Calculations on a (110)-oriented surface of ScPt2In (P4/mmm) (slab thickness = 12.1 Å) with GGA-PBEsol yield a work function φ of 4.31 eV.